First-principles data

* rearranged form of bare monoclinic HfO2(001), then modified (added HCl: 11.4 per nm²), recoil ejection of H2O from the surface, kick along the outward normal to the group H2O as a whole, which has 1 O-Hf bond to the surface and whose O lies 2.31 Å below the highest atom, 1.06 nm² cell at 0 K, one trajectory after a recoil of 1.796 eV: r²SCAN molecular dynamics (remark: may be off, as the trajectory didn't conserve energy well) maximum attractive force on the departing H2O 0.90 eV/Å, Δz of H2O at F_max 1.29 angstrom, ejection angle from the surface normal as the H2O clears the surface 9 degrees, lateral center-of-mass kinetic energy of H2O upon detachment from the surface 0.00 eV, rotational and vibrational kinetic energy of H2O on leaving the surface 0.01 eV, lattice kinetic energy as the departing H2O clears the slab 0.42 eV